Simulation summary

1. OZn, potassium-for-zinc substitution: r²SCAN, against HSE06's band edges acceptor ionization energy 0.57 eV, ionization energy of the deepest defect level, measured from the nearer band edge 0.57 eV
2. gamma-AlTi, (001) face: r2SCAN specific surface energy 2.31 J m⁻²
3. KO2Sb (C2/c, No. 15): r²SCAN+rVV10 heat of formation -1.70 eV/atom
4. Al9Co2 (P2_1/c, No. 14), (110) face, no spin: r2SCAN specific surface energy 1.50 J m⁻²
5. BiOScY (P4/nmm, No. 129): r²SCAN+rVV10 weighted surface energy of the Wulff shape 0.80 J m⁻², dominant facet family's share of the equilibrium crystal shape (ECS) area 49 %, particle flatness (Wulff model) 1.098, elongation of the equilibrium crystal habit 1, Wulff shape sphericity Ψ 0.94, ΔEf (5 nm particle) -1.798 eV/atom
6. Ag2O4SiZn (Pc, No. 7): r²SCANh calculated bandgap energy 1.92 eV
7. P4Re (P-1, No. 2), carriers: electrons: HSE06 with spin-orbit coupling where it matters, over all directions electron effective mass 0.26 m_0
8. Au7Rh (Fm-3m, No. 225), (110) face: r²SCAN+rVV10 work function φ 5.22 eV
9. CuPdO2 (Pmmm): r2SCAN net magnetic moment μ 0.00 Bohr magnetons per atom
10. Co2Cu3Ni6 (R-3m, No. 166): r2SCAN shear modulus 89 GPa, Young modulus 234 GPa
11. Ge5Te6 (R-3m): r²SCAN+rVV10 shear modulus 10 GPa, Young modulus 29 GPa
12. Ag5RhY6 (Cmmm, No. 65), (111) face: r2SCAN specific surface energy 1.08 J m⁻²
13. ErHOSe (P2_1/m, No. 11): G₀W₀@r²SCAN (remark: 4f levels left out) calculated G0W0 band gap 3.88 eV
14. Ga2NTa3 (P4_132, No. 213), (110) face: PBEsol work function φ 4.26 eV
15. NiO6SrTe (P312, No. 149): r²SCAN+U calculated minimum vertical gap between the valence and conduction bands 1.96 eV
16. As2O2Sr2Zn3 (I4/mmm, No. 139), (105) face: r2SCAN ionization potential (IP) 3.65 eV